[vdW-DF3-opt1] Cu2SiTe3 (space group Imm2): computed energy gap = 0.00 eV
[r²SCAN] anti-Th3P4-type Gd4Sb3, substitutional indium on the antimony site (In_Sb), 1-in-12 replacement: density of states N(E) averaged over approximately EF ± 0.4 eV = 0.420 states/eV per atom, spin polarization P close to the Fermi level = 69.63 %, net spin magnetization integrated over the cell = 122 μ_B, largest on-site spin moment = 7.452 μ_B
[MEAM (force field)] hexagonal CoPt5 (space group No. 189): GH = 78.00 GPa, VRH Young's modulus = 213.2 GPa, second-order elastic constant C11 = 384.3 GPa, second-order elastic constant C12 = 222.8 GPa, second-order elastic constant C13 = 196.5 GPa, second-order elastic constant C33 = 397.9 GPa
[HSE] LaPtBN (space group P4/nmm), (100) surface, 7.6 Å film: density of states N(E) averaged over approximately EF ± 0.2 eV = 0.348 states/eV per atom
[LDA] Au8Al (space group I4/mmm), (101) surface, 7.2 Å film: density of states N(E) averaged over approximately EF ± 0.2 eV = 0.347 states/eV per atom
[optB86b-vdW] CsSnBi (space group P63mc) (remark: doubtful: it includes the strain energy of another functional's geometry): E_form = -0.34 eV atom⁻¹
[r2SCAN+SOC] TaNb5 (space group F-43m): E_form = 0.13 eV atom⁻¹
[r²SCAN] tetragonal TaNb2Ir (space group No. 131): density of states N(E) averaged over approximately EF ± 0.4 eV = 0.630 states/eV per atom